Computed values

Compound, System, Method, Remark, Conduction band minimum of Bi2Se3 relative to the vacuum level below the polar layer [eV]
monolayer Bi2Se3 on a polar monolayer of α-In2Se3, "1×1 on 1×1 cells, the polar layer strained to fit, the polar layer's dipole towards Bi2Se3, which lies on its fourfold side", optB86b-vdW, not checked against measurements, -6.295